{"compound": "ScAgTe2", "space_group": "P-4m2", "method": "HSE06+D3", "computed E_g (direct) [eV]": 2.682, "ΔE relative to P-3m1 [meV atom⁻¹]": 99.79}